Calculated properties

Compound	Symmetry	System	Theory	Remark	Result
wurtzite AlN	P6<sub>3</sub>mc, no. 186	Y<sub>Al</sub>-Si<sub>Al</sub>, most stable configuration of each charge state	HSE	not checked against measurements	transition level above the valence band top at a hydrostatic volume change of -1.5% (+1/0) 5.252 eV; transition level above the valence band top at a hydrostatic volume change of +1.5% (+1/0) 5.186 eV; transition level above the valence band top at -2% biaxial strain in the (001) plane (+1/0) 5.363 eV; transition level above the valence band top at -1% strain under uniaxial stress along [100] in the most favourable orientation (+1/0) 5.235 eV; transition level above the valence band top at +1% strain under uniaxial stress along [100] in the most favourable orientation (+1/0) 5.190 eV
Pt/Al(111) (single adatom, 1.5% biaxial tensile strain)	-	-	r²SCAN+rVV10	this method missed its lab check on metal adatoms; the adatom is metastable, as it's lower once it enters or rearranges the surface	adsorption energy from the free atom (negative if bound) -6.509 eV